First-principles data

| crystal | system | functional | remark | tin-119 hyperfine tensor eigenvalue with the smallest absolute value [MHz] | principal ¹¹⁹Sn hyperfine coupling constant of intermediate magnitude [MHz] | principal ¹¹⁹Sn hyperfine coupling constant of largest magnitude [MHz] |
|---|---|---|---|---|---|---|
| baddeleyite-type HfO₂ | Sn incorporated on the Hf sublattice neighboring Y incorporated on the Hf sublattice, charge +1, spin 1, about C1 symmetry, nucleus: Sn with 6 O at 2.00 to 2.13 Å, part of the defect, 4.52 Å from the atom with the most spin | HSE06 | the isotropic part lacks core polarization | 47.7 | 48.9 | 57.3 |